Formula	Functional	Remark	Dissociation energy at 0 K [eV]
gas-phase dissociation Nb(NtBu)Br2⁺ → Nb(NtBu)Br + Br⁺	ωB97M-V//ωB97X-D3(BJ)	not checked against measurements	8.35
dissociation of gas-phase Ru(O)H⁺ into RuO⁺ and H	ωB97M-V//ωB97X-D3(BJ)	not checked against measurements; a ground state's spin is unsure	2.10